compound & symmetry & theory & result \\
\hline
ScMnRh2 & P4/mmm & r2SCAN & net magnetic moment μ 1.12 Bohr magnetons per atom \\
Al4NSb3 & I-42m & HSE03+SOC & computed energy band gap 0.42 eV \\